Computed values

compound  space group  system  functional  result
titanium telluride Ti₃Te  Pm3̄n  +1% [001] uniaxial strain  DFT (r2SCAN)  density 6.447 g/cm³; mean distance to the nearest neighbour 2.662 Å; shortest distance from Te to its first shell of neighbours 2.892 Å; longest distance from Te to its first shell of neighbours 2.915 Å; mean transverse strain -0.255 %
hafnium copper nickel germanide Hf₄CuNi₃Ge₈  I4̄2m  -  DFT (PBEsol)  density of states within about 0.4 eV of the Fermi level 0.569 states/eV per atom
HfPoSe4  P2/m  -  r²SCAN+rVV10  density 7.049 g/cm³; mean distance to the nearest neighbour 2.718 Å; lattice constant a 6.200 Å; lattice constant b 3.885 Å; lattice constant c 6.880 Å; β of the conventional cell 90.80 °
V₂ZrPd₄Ge₂Si₂  Immm  -  DFT (PBEsol)  density 8.252 g/cm³; mean distance to the nearest neighbour 2.494 Å; lattice constant a 3.720 Å; lattice constant b 6.948 Å; lattice constant c 12.77 Å; mean distance from the V site to its 13 nearest neighbours 2.828 Å